With hybrid DFT (HSE06), we obtain for Bi on As's site in Al8SbAs7 (F-43m) (an ordered alloy, on the 4b site with 4 Al neighbours at a mean 2.48 Å) a closest bismuth–aluminum distance, charge state 0 of 2.65 Å and a Bi dopant offset from the lattice site at q = 0 of 0.00 Å.